First-principles data

Cu (111), bare, reaction Mo(NMe2)4 → C8H23MoN4* + H* (by C-H scission; Mo(NMe2)4 = tetrakis(dimethylamido)molybdenum), A = 0.88 nm² per cell | r2SCAN+rVV10 (remark: crowded by its periodic images) | q_Bader of the reacting C atom at the transition state: 0.55 e | q_Bader of the reacting H atom at the transition state: -0.20 e
pristine TiN(100), reaction [C6H3N3]H* + RuO4 → [C6H3N3]ORuO2(OH)* at a full inhibitor layer of benzotriazole (bound by benzotriazole → C6H4N3* + ½ H2; 5.0 per nm²), less one molecule per cell,, A = 1.78 nm² per cell | r2SCAN+rVV10 | q_Bader of the reacting C atom at the transition state: 0.08 e | q_Bader of the reacting H atom at the transition state: 0.22 e